DFT results

Formula	Symmetry	Method	Remark	Maximum zone-center phonon frequency (no LO-TO splitting) [cm-1]
ordered FeS0.5Se0.5	P4mm	rev-vdW-DF2	without LO-TO splitting	407
WMo6	C2/m	EAM (force field)	without LO-TO splitting	281